Calculated properties

tetragonal CaPd2Ge2 (space group No. 139) | DFT (PBEsol) | density of states N(E) averaged over approximately E_F ± 0.2 eV 0.522 states/eV per atom | G_VRH 29.73 GPa | Young's modulus (Voigt–Reuss–Hill average) 81.07 GPa | C11 141.2 GPa | C12 55.96 GPa | C13 89.52 GPa
TaIrCo2 (space group P4/mmm) | TPSS | density of states N(E) averaged over approximately E_F ± 0.2 eV 0.716 states/eV per atom | ⟨v_F⟩ 3.242 10⁵ m/s
tetragonal Ru2Al3 (space group No. 139) | LAK | density of states N(E) averaged over approximately E_F ± 0.2 eV 0.228 states/eV per atom
Pt2CuAl (space group P4/mmm) | DFT (PBEsol) | density of states N(E) averaged over approximately E_F ± 0.2 eV 0.186 states/eV per atom | G_VRH 95.05 GPa | Young's modulus (Voigt–Reuss–Hill average) 249.9 GPa | C11 336.9 GPa | C12 157.7 GPa | C13 188.0 GPa